Calculated properties

Crystal, Space group, Functional, Mean distance from the Ga site to its 6 nearest neighbours [Å]
monoclinic GaTaSe4 (gallium tantalum selenide), P2/c, DFT (PBEsol), 2.703